Calculated properties

PBEsol ΔSCF on r2SCAN+rVV10 geometries gives a surface Hf atom (bonded to 6 O, and to O of the adsorbate; 3.0 Å below the adsorbate-free surface's top heavy atom) beside the adsorbed product of the step O-H* + Ti(OiPr)4 → O-Ti(OiPr)3* + iPrOH on amorphous HfO2 surface at a coverage of 6.7 OH per nm² (adsorbate coverage of 0.84 per nm²) (remark: its lab check passed, but had no case like this; one small patch, and a learned potential made the glass; its calibration, in a metal, may not carry over; the product may have lower forms; less sure for a transition metal in a compound) a Hf 4f7/2 BE (vs. E_vac of the adsorbate-free surface, one-point calibration to experiment) of 20.59 eV. LAK on r2SCAN geometries predicts that an O atom (bonded to 4 In; 2.80 Å from the defect) at an O vacancy with one H 2.1 Å away (charge -1; as H on metal; the missing O was bonded to 3 In; the metals nearest to the vacant site are In at 1.6 Å, In at 1.8 Å, In at 2.1 Å, In at 3.6 Å and In at 3.8 Å) in glassy In2O3 (remark: such values missed their lab check; a learned potential made the glass; it may ionize in a larger cell; metals trap two of the electrons, and in HSE06 such forms are almost never as stable as charge +1) has a ¹⁷O NMR quadrupolar coupling parameter C_Q of 1.95 MHz. r2SCAN+rVV10 gives the reaction 1/2 Br2(g) → Br(surface) on Br/Rh(111) with 4.0 Br atoms nm⁻² adsorbed on the originally clean surface (0.75 nm² surface cell) (remark: this method missed its lab check; r2SCAN+rVV10's magnetism here may be an artefact) a coverage-averaged reaction energy, 0 → this coverage of -2.41 eV and a ΔE_r averaged over the coverage interval starting at 1.3 nm⁻² and ending at this coverage of -2.40 eV. LC-ωPBE-D3(BJ)/SMD//B3LYP-D4 predicts that the aqueous cleavage of the Si-H bond of SiH(SiH3)F-H (a cluster model of silicon) by OH⁻ (3 further explicit waters, etchant at 1 mol/L, associative path) (remark: this method missed its lab check; another path, with a much lower barrier, may be taken instead; rough, as its top isn't a saddle) has a ΔG‡ at 25 °C (maximum rise in G from the reactants or any prior minimum) of 43.0 kJ/mol and a log10 of the Eyring rate constant per bond (s⁻¹) at 25 °C and 1 M etchant of 5.3. DFT-r2SCAN predicts that a Li dopant on a Ti site (Li_{Ti}) in rock salt titanium carbide (remark: not checked against measurements) has a one third of the trace of the isotropic elastic dipole tensor, Tr(P)/3 (positive if the defect expands the lattice) of 1.4 eV. B3LYP-D4/C-PCM gives the intermediate minimum on the reaction profile for Si–O scission by OH⁻ in the water-solvated SiO2 model cluster Si(OSiH3)F2-OSiH3 (4 further explicit waters, etchant at 1 mol/L, associative path; at this point: adduct) a r(Si–O_leaving) of 1.684 Å. r2SCAN+rVV10 with HSE06 band edges gives a Br dopant on a S site (Br_{S}) in 3R-molybdenum disulfide (at the 3a Wyckoff position with 3 Mo nearest neighbours, average distance 2.40 Å) (remark: this method missed its lab check) a max. stable charge state q of 1 e. r2SCAN+rVV10//rev-vdW-DF2 predicts that the reaction TiCpCl3* → Ti(cyclo[CCHCHCHCH])Cl3* + H* on Si/Ti-terminated C54-TiSi2(131) (axes a < b < c) (remark: this method puts whole depositions too far uphill; an adsorbate's ring lies on the surface, and has nearly left its metal; close to its periodic image, so may depend on the cell's size) has an energy of reaction with all species adsorbed separately of -0.06 eV.